First-principles data

Compound  Symmetry  Method  Remark  Result
trigonal InGaAl4N6  P3m1, No. 156  DFT (PBEsol)  -  harmonic mean of the directional hole effective masses 0.764 mₑ; modulus of rigidity (Hill average) 98.04 GPa; polycrystalline Young's modulus (Hill) 249.8 GPa; stiffness matrix element C11 326.3 GPa; stiffness matrix element C12 122.2 GPa
rhombohedral Pb3CdS4  R-3m, No. 166  WC  -  harmonic mean of the directional hole effective masses 0.312 mₑ
CdZn3O4  Amm2  DFT (PBEsol)  doubtful: the gap is so narrow that the bands may be inverted  harmonic mean of the directional hole effective masses 0.200 mₑ
HgAsOSe  C2  DFT (PBEsol)  -  harmonic mean of the directional hole effective masses 0.821 mₑ
trigonal Hf4TiS6Se4  P3m1, No. 156  r2SCAN+D3(BJ)  -  harmonic mean of the directional hole effective masses 0.225 mₑ
monoclinic In4GeO8  C2/m, No. 12  r2SCAN+rVV10  doubtful  harmonic mean of the directional hole effective masses 5.633 mₑ
monoclinic MgSn5Te6  C2/m, No. 12  mTASK  -  harmonic mean of the directional hole effective masses 0.064 mₑ
RaSrBr4  R-3m  r2SCAN+rVV10  -  harmonic mean of the directional hole effective masses 1.104 mₑ
tetragonal Li2AlBS4  I-4, No. 82  WC  -  harmonic mean of the directional hole effective masses 0.573 mₑ
monoclinic Be2ZnCdSe4  Pm, No. 6  DFT (PBEsol)  doubtful  harmonic mean of the directional hole effective masses 0.666 mₑ
tetragonal Ga5PAs4  I-4, No. 82  DFT (PBEsol)  -  harmonic mean of the directional hole effective masses 0.100 mₑ; modulus of rigidity (Hill average) 45.12 GPa; polycrystalline Young's modulus (Hill) 112.1 GPa; stiffness matrix element C11 123.7 GPa; stiffness matrix element C12 41.98 GPa
orthorhombic GaAlB2As4  Amm2, No. 38  TASK  -  harmonic mean of the directional hole effective masses 0.201 mₑ